1. otherwise adsorbate-free InAs(110) surface, reaction PH3(g) + Cl* → PH2* + HCl(g) (exchange with a surface group; the molecule's H atom bonds to the surface group's Cl atom, and the rest of the molecule stays on the surface) at a surface In atom, adjacent As-H group, surface supercell of 1.57 nm²: r2SCAN+rVV10 zero-point vibrational energy (ZPVE) correction to the adsorption energy of the reactant before it reacts 0.07 eV, zero-point energy correction to the reaction energy from the separated reactants to the separated products -0.03 eV
2. amorphous Ga-Zn-O with Ga:Zn = 2:1, O atom (neighbours Ga at 1.88 Å (which has 4 O), Ga at 1.90 Å (4 O), Ga at 1.92 Å (5 O)), undefected host, quenched structure no. 6, broadening width 1 eV, energies corrected to reproduce the experimental peak in ZnO: r2SCAN with half a core hole (remark: not checked against measurements; a learned potential made the glass) maximum cross-section σ_max of the 1st of 2 O K-edge absorption peaks 1.27 Mb, O K-edge XAS peak cross-section (peak 2 of 2) 0.99 Mb
3. Zn2SnO4 (dizinc stannate) (P4_122), nickel replacing zinc, site 4a, first coordination shell 6 × O, average site–O distance 2.13 Å: HSE06 (remark: less sure for a partly filled d or f shell; the host's gap may be too narrow; this method missed its lab check) (2+/+) level relative to the valence band maximum 0.42 eV, (2+/+) level's depth below the conduction band minimum 2.89 eV, (+/0) level relative to the valence band maximum 0.97 eV, donor ionization energy (+/0) 2.34 eV
4. amorphous In-Zn-O with In:Zn = 2:1, O atom (bonded to 3 In and 1 Zn; 2.82 Å from the defect) at an O vacancy (charge +2; the missing O was bonded to 3 In and 1 Zn; nearest metals In at 2.0 Å, Zn at 2.4 Å, In at 2.5 Å, In at 2.6 Å and Zn at 3.2 Å): r2SCAN (remark: such values missed their lab check; a learned potential made the glass) ¹⁷O C_Q -1.75 MHz, asymmetry parameter η of the electric field gradient tensor 0.87
5. InAl3As4 (P-43m), hydrogen replacing arsenic, atomically ordered alloy: r2SCAN with HSE06 band edges zero-phonon line for electron capture in charge state +2 1.19 eV, Franck–Condon relaxation energy on electron trapping by the +2 charge state 0.48 eV, emission bandwidth at 300 K for electron capture by a center of charge +2 0.41 eV
6. SrTiO3 (amorphous), reaction Sr-O + HF → Sr-F + H-O of one molecule with one Sr-O bond, one representative site: d(Sr–O) = 2.59 Å, attacked Sr neighbors 7 O, leaving O neighbors 1 Ti + 3 Sr, ∠Sr–O–X = 106°, 110°, 118° from this bond: rev-vdW-DF2 on r2SCAN+rVV10 geometries (remark: the same calculation in r2SCAN+rVV10 missed its lab check on reaction energies; a learned potential made the glass; other bonds change too; the search is unsure in glasses with a metal; the molecule falls apart with no barrier; the attacked bond doesn't fully break) energy of reaction from the separated gas molecule and glass, negative when energetically favored -0.63 eV
7. a-Ga2O3, O atom (neighbours Ga at 1.82 Å (which has 4 O), Ga at 1.87 Å (4 O), Ga at 2.11 Å (6 O)), undefected host, quenched structure no. 5, broadening width 1 eV, energies corrected to reproduce the experimental peak in ZnO: r2SCAN with a full core hole (remark: such values missed their lab check; a learned potential made the glass) photon energy at which the O K-edge absorption cross section first reaches 0.25 Mb 532.34 eV, O K-edge XAS intensity-weighted average energy (IWAE, 528–548 eV) 538.69 eV, E_peak (O K-edge XAS, peak 1 of 2) 534.1 eV, O K-edge NEXAFS peak energy (2nd peak out of 2) 538.9 eV
8. I atom transfer from adsorbed SiCl2I2 to the Si-terminated Mo5Si3(110) surface, leaving SiCl2I*: rev-vdW-DF2 (remark: not checked against measurements) reaction energy with each species adsorbed separately -1.92 eV
9. [Hg(NO3)2(H2O)4] species in an aqueous medium, distorted octahedral, singlet, ligand bound by 2 O; ligand, in any protonation state: nitrate: B3LYP-D4/C-PCM with no outer waters length of the O–H bond to the most positive H atom 0.972 Å, ZPE 339.0 kJ mol⁻¹, CN(Hg) 6
10. AlN (aluminium nitride) (P6_3mc), ordered alloy with boron at a site fraction x = 1/8 on the aluminum sublattice, wurtzite-type, uncharged Al7BN8 cell in space group P3m1, under pure shear stress along [-12-10] on (10-10), remaining stresses relaxed: r2SCAN (remark: not checked against measurements; the structure may change to another form before the highest stress; earlier instabilities weren't tested; the guest probably rearranges at a first, lower peak) ideal shear strength (a later, higher peak of the true stress) 16.2 GPa
11. a-In–Ga–Zn–O with cation ratio In:Ga:Zn = 2:3:1, O atom (bonded to 2 Ga and 1 Zn at 1.87 to 1.94 Å), quenched, defect-free, sample ID 4: HSE06 on r2SCAN geometries (remark: such values missed their lab check; a learned potential made the glass; the sign means little, as η is near 1) ¹⁷O C_Q 5.55 MHz
12. interstitial O atom in the vicinity of the a-Al2O3/a-In3GaZn2O8 interface, 3.6 Å into the amorphous Al2O3 from interface 1, bonded to 1 Al + 1 In + 1 O at charge +1, bonded to 3 Al at charge -2: HISS (remark: one site in one model; not converged with the cell's size; its depth differs with its charge; the same calculation in HSE06 missed its lab check) effective correlation energy U_eff at charge state 0 1.05 eV
13. zinc-blende GaAs (F-43m), vacancy of Ga next to interstitial H, net spin 1 μB at charge -1 and 0 μB at charge -2: HSE06 (-/2-) level relative to the valence band maximum 0.45 eV, (-/2-) level's depth below the conduction band minimum 0.90 eV
14. isolated In adatom on Rh(110): PBEsol minimum adatom–Rh distance in the ground-state adsorption geometry 2.72 Å, Δz from the clean surface's topmost atom, at the most stable binding site 1.48 Å, Bader charge at the most stable site 0.43 e, absolute value of the Hirshfeld-projected spin moment on the adatom, most stable site 0.00 μ_B
15. clean (-111) surface of monoclinic HfO2, one impact of a neutral 50 eV Ar atom, at 30° polar incidence onto a 0 K slab, trajectory passing 1.97 Å from O 1.0 Å below the top and 0.48 Å from Hf 1.5 Å below the top, depths measured from the host's highest atom, positive downward, negative above: r2SCAN molecular dynamics (remark: one trajectory, not a mean) E_k(projectile) at t = 27.9 fs 9.46 eV, E_k(projectile) at t = 40.9 fs 26.64 eV, E_k(projectile) at t = 52.3 fs 27.01 eV, E_k(projectile) at t = 58 fs 26.97 eV, E_k(projectile) at t = 69.4 fs 26.93 eV
16. V_O+H complex in a-SnZnO with Sn:Zn = 2:1: HSE06 (remark: a learned potential made the glass; not checked against measurements) spread (1σ) over sites in the smallest single-hop diffusion barrier of H among the cations, charge state +1 0.40 eV
17. decomposition of adsorbed Al(acac)Cl into adsorbed AlCl and adsorbed acetylacetonate on RuAl(110) with Al/Ru termination, acac: acetylacetonate: optB88-vdW//rev-vdW-DF2 (remark: the same calculation in rev-vdW-DF2 missed its lab check; DFT didn't follow the whole path) E_TS − E_IS, with the adsorbed reactant as initial state 0.69 eV
18. reaction NiCp(NO)* → Ni(cyclo[CCHCHCHCH])(NO)* + H* on Ni/Si-terminated NiSi(111) precovered with 5.2 CH3 per nm², surface cell area 1.16 nm²: harmonic transition-state theory on rev-vdW-DF2 (remark: this method missed its lab check on clean surfaces' barriers; the layer rearranges into a higher form than its reference, and a lower one may exist; an adsorbed state may be short-lived; the barrier may be too high, as the path starts above the reactants' lowest state; may be too fast, as any rise to the separated fragments isn't counted) log10(k_f/s⁻¹) at 200 °C -5.5, log10(k_f/s⁻¹) at 300 °C -2.3, log10(k_f/s⁻¹) at 400 °C 0.0
19. interstitial O atom in the vicinity of the a-HfO2/a-InGaZnO4 interface, 3.2 Å into the amorphous HfO2 from interface 2, bonded to 1 Hf + 1 O at charge +2, bonded to 1 Ga + 2 In + 1 Zn at charge -2, Fermi level at the VBM of amorphous InGaZnO4, against O2 molecules: HISS (remark: one site in one model; the defect moves or rebonds away from this site; its depth differs with its charge; not checked against measurements) E^f (q = -1) 4.11 eV
20. hydroxylated wurtzite ZnO(0001), with 5.6 bridging OH per nm², ordered monolayer of the aminosilane C8H21NSi (O-H* + R-SiMe2(NMe2) → O-SiMe2R* + HNMe2, R = butyl): optB88-vdW on rev-vdW-DF2 geometries (remark: not checked against measurements; the polar slab has an unscreened field; a small difference, which magnifies errors) reaction energy per additional molecule as coverage goes from 2.22 to 2.77 nm⁻² (negative if favourable) -1.6 eV
21. cubic yttrium(III) oxide (Ia-3), aluminum replacing yttrium adjacent to calcium replacing yttrium, charge 0, spin 1/2, on the Y site with 6 O at a mean 2.28 Å and the Y site with 6 O at a mean 2.28 Å, about C1 symmetry, nucleus: Y with 6 O at 2.22 to 2.40 Å, 2.22 Å from the atom with the most spin: DD-PBE0 on HSE06 geometries (remark: a lower, rearranged state exists) spin-up minus spin-down electron count in the atom's Voronoi cell -0.014 electrons
22. clean adatom-bearing Si(111)-2×2, band of the umbrella of CH3 bonded to Si (one mode per cell) at the reacting site after the step SiH3CH3(g) → SiH2CH3* + H* (at an adatom and the nearest rest atom (bare Si and bare Si)), cell area 1.5 nm²: rev-vdW-DF2 (remark: not checked against measurements; the product may have lower forms) absolute IR intensity A per cell (E-field perpendicular to the surface) 1.3 km/mol
23. Si3N4 on the polar faces of Al0.25Ga0.75N, Si atom (bonded to 4 N at 1.65 to 1.86 Å; 3.3 Å from the defect's centre; 5.1 Å into the amorphous Si3N4 from the interface at the metal face (0001) of Al0.25Ga0.75N) at interstitial H (charge +1; 4.7 Å into the amorphous Si3N4 from the interface at the N face (000-1) of Al0.25Ga0.75N) in a stack: r2SCAN ΔSCF on HSE06 geometries (remark: atoms' shifts narrowly missed their lab check; one small model of the interface; the frozen core made Si's shifts 12% too large in test molecules) ΔBE (Si 2p, same atom, with defect minus without) 0.37 eV
24. pristine Mo(110), band of the antisymmetric C-H stretch of CH3 bonded to three Mo (one mode per cell) at the reacting site after the step Pt(MeCp)Me3 → Pt(MeCp)Me2* + Me*, cell area 1.1 nm²: rev-vdW-DF2 (remark: other bonds also changed, which the equation doesn't show; the product may have lower forms) average length of the stretching bonds 1.137 Å